Computed values

According to r2SCAN+rVV10, P42/mnm IrO2(110) on P4/nmm SmSF(001) has a shortest distance across of 2.31 Å and an interface dipole of 0.0392 eV.
At the r2SCAN+rVV10 level, Pm-3m CoGa(111) on P63/mmc BN(0001) shows a shortest distance across of 2.26 Å and an interface dipole of 1.06 eV.